{"compound": "SrNi4O5", "space_group": "R-3m, No. 166", "system": "transition: Néel", "method": "r2SCAN linear response, mean field", "linear-response MFA antiferromagnetic transition temperature T_N [K]": 507}
{"compound": "BaSrCo2O5", "space_group": "Pmmm, No. 47", "method": "r2SCAN linear response, mean field", "linear-response MFA antiferromagnetic transition temperature T_N [K]": 1018}
{"compound": "beta-CsCoO2", "system": "transition: Néel", "method": "r2SCAN linear response, mean field", "linear-response MFA antiferromagnetic transition temperature T_N [K]": 1079}